First-principles data

| Crystal | Space group | Theory | V/N [A^3/atom] |
|---|---|---|---|
| tetragonal LiLaNb$_2$O$_7$ | #119 | GGA-PBEsol | 13.3 |